Computed values

Crystal  System  Theory  Remark  Result
β-Si3N4(0001) with 6.0 NH2 and 6.0 NH per nm²  surface N atom (bonded to 2 H and Si, and to Al of the adsorbate; donating an H bond to N; level with the adsorbate-free surface's top heavy atom; one of 2 alike) beside the adsorbed product of the step N-AlMe2* + NH3 → N-AlMe(NH2)* + CH4 (earlier: AlMe3 monomer binds at N-H and loses Me as CH4), coverage 0.67 per nm²  PBEsol ΔSCF on r²SCAN+rVV10 geometries  its lab check passed, but had no case like this; the product may have lower forms  N 1s core-level binding energy (CLBE, from the surface's pre-adsorption vacuum level, aligned to one measured peak) 402.82 eV; N 1s BE shift from the substrate signal 2.27 eV
amorphous SiO2 with 4.1 OH per nm²  N atom (in C5H9N2, which has no bond to the surface; bonded to 3 C; one of 2 alike) of reacted 1,3-dimethylimidazol-2-ylidene (turned into C5H9N2 (with H from the slab, with no bond to the surface)), coverage 0.69 per nm²  HSE06 ΔSCF on r²SCAN+rVV10 geometries  its lab check passed, but had no case like this; one small patch, and a learned potential made the glass; the surface is metastable, as it has a lower form; other products may be lower  N 1s core-level binding energy (CLBE, from the surface's pre-adsorption vacuum level, aligned to one measured peak) 407.73 eV